First-principles data

We ran r²SCAN+rVV10 on CsCrSb2S7 [C2, #5] (remark: doubtful: it includes the strain energy of another functional's geometry) and found that its E_f is -0.58 eV/atom.

When infinite-layer SrCuO2 [P4/mmm, #123] ((100) in-plane biaxial strain of -3.6%, no out-of-plane cell relaxation) is calculated with PBEsol, the near-Fermi-level density of states (DOS, window half-width ≈ 0.2 eV) is 0.170 states/eV per atom, the Fermi velocity averaged over the Fermi surface is 6.921 10⁵ m/s, the strain energy is 32.12 meV/atom and the mean in-plane stress σ_∥ (positive = tensile) is -12.21 GPa.

When Hf3Ge2 [P4/mbm] is calculated with MS-PBEl, the near-Fermi-level density of states (DOS, window half-width ≈ 0.2 eV) is 0.700 states/eV per atom.

Experiment gives CuGaS2 (I-42d) a = 5.349, c = 10.47 Å (chalcopyrite) and a density of 4.35 g/cm³ (chalcopyrite). When chalcopyrite CuGaS2 is calculated with HSE06, the a is 5.360 Å, the unit cell dimension c is 10.52 Å, the theoretical density is 4.338 g/cm3, the mean nearest-neighbour distance is 2.298 Å, the minimum distance from Cu to its nearest neighbors is 2.324 Å and the maximum distance from Cu to its first-shell neighbors is 2.324 Å.

When SrTa2P2O11 [Cm] is calculated with r2SCAN, the calculated VBM–CBM gap is 3.46 eV.

We ran TM on PbSe2 [Fm-3m, #225] and found that its cell volume per atom is 28.7 Å3/atom.

We ran PET-OMat-S (machine-learned potential) on Ir3Zn4 [R-3m, #166] (remark: without LO-TO splitting) and found that its highest-frequency Γ mode without LO–TO splitting is 236 cm⁻¹.

When ScInO3 [P2/m, #10] is calculated with HSE06, the E_f is -2.41 eV/atom.

When Mg2Hg3Zn2Te7 [R3m] is calculated with SevenNet-0 (machine-learned potential), the cell volume per atom is 34.0 Å3/atom.

When Mg3Cd3Se2Te4 [P3m1, #156] is calculated with r2SCAN, the cell volume per atom is 31.9 Å3/atom.

We ran r2SCAN on Cu8Al [I4/mmm, #139] and found that its a is 7.624 Å, its unit cell dimension c is 3.631 Å, its theoretical density is 8.425 g/cm3 and its mean nearest-neighbour distance is 2.531 Å.

We ran PET-MAD-S 1.6 (machine-learned potential) on X2-Y2SiO5 [C2/c, #15] (ε_biax = +1.5% in the (010) plane) and found that its strain energy is 4.707 meV/atom and its mean in-plane stress σ_∥ (positive = tensile) is 3.615 GPa.

We ran rVV10 on V2Sn2S7Se [P3m1] and found that its net spin moment is 0.17 Bohr magnetons per atom.

We ran vdW-DF3-opt1 on Ru3Pt [Imm2, #44] and found that its cell volume per atom is 13.9 Å3/atom.

We ran r2SCAN on SrGaTaO5 [C2/c, #15] (uniaxially strained by +1.5% along [010]) and found that its cell volume per atom is 13.8 Å3/atom.

We ran HSE06 on K2TeI2Br2 [Amm2, #38] and found that its cell volume per atom is 42.4 Å3/atom.